First-principles data

| formula | symmetry | system | method | remark | result |
|---|---|---|---|---|---|
| orthorhombic Sn$_7$Si$_9$ | Pmm2 | point defect Bi$_\text{Sn}$ (site 6 of 7), 1 in 14 | vdW-DF3-opt1 | doubtful: it includes the strain energy of another functional's geometry | substitution energy 0.90 eV |
| orthorhombic NiTi$_3$ | Imm2 | point defect Al$_\text{Ni}$, 11.1% Al | r2SCAN | - | lattice constant a 2.888 Å; lattice constant b 8.928 Å; lattice constant c 4.817 Å; mean distance from the doped site to its 6 nearest neighbours 2.647 Å; change in volume per atom 0.976 % |
| orthorhombic NbCaO$_3$ | - | (100) face, 8.5 Å film | HSE06 | - | density of states within about 0.2 eV of the Fermi level 0.258 states/eV per atom |
| tetragonal AlZnBaSi$_2$ | I$\bar{4}$m2 | point defect Co$_\text{Si}$, 25% Co | r2SCAN | - | lattice constant a 4.392 Å; mean distance from the doped site to its 5 nearest neighbours 2.419 Å; change in volume per atom -2.731 % |
| rhombohedral Pd$_4$PtSe$_8$ | R$\bar{3}$m | neutral point defect V$_\text{Pt}$, 52-atom cell | HSE06 | doubtful | density of states within about 0.4 eV of the Fermi level 0.236 states/eV per atom |
| InCdSbSe | - | (11-20) film, about 9 Å thick (on the ordered crystal's own axes), with Bi for the outermost Sb | HSE06 | - | calculated smallest direct gap 1.710 eV |
| Sn$_4$ZrS$_{10}$ | - | point defect Cl$_\text{S}$ (site 2 of 5) in a sheet, 1 in 20 | optB88-vdW | doubtful | net spin moment of the cell 0.332 μB; largest spin moment on one atom 0.049 μB |
| Ta2Si | I4/mcm | Mn substituting for Si, 1 in 8 | LAK | - | density of states within about 0.4 eV of the Fermi level 0.529 states/eV per atom |
| monoclinic SnMnS$_3$ | P2$_1$/m | - | rev-vdW-DF2 | - | density 3.869 g/cm³; mean distance to the nearest neighbour 2.405 Å; lattice constant a 7.223 Å; lattice constant b 3.638 Å; lattice constant c 9.026 Å; β of the conventional cell 102.4 ° |
| tetragonal AlFe$_2$ | I4/mmm | (100) face, 7.2 Å film | HSE06 | doubtful: it includes the strain energy of another functional's geometry | surface energy 1.93 J/m2 |
| 6H-Ta$_2$Ba$_4$O$_9$ | P6$_3$/m | point defect Hf$_\text{Ba}$ (site 2 of 3), 1 in 8 | r2SCAN | - | lattice constant a 5.993 Å; lattice constant c 15.54 Å; mean distance from the doped site to its 6 nearest neighbours 2.097 Å; change in volume per atom -9.209 % |
| orthorhombic Ga$_3$RhLa$_4$ | Pmm2 | neutral point defect V$_\text{Rh}$, 32-atom cell | r2SCAN | - | mean outward shift of the defect site's first shell of neighbours 0.074 Å; largest shift of a host atom 0.200 Å |